DFT results

[TM] VCoNi2Si5 in Imm2, (010) surface plane, 5.7 Å thin film: calculated band gap = 0.00 eV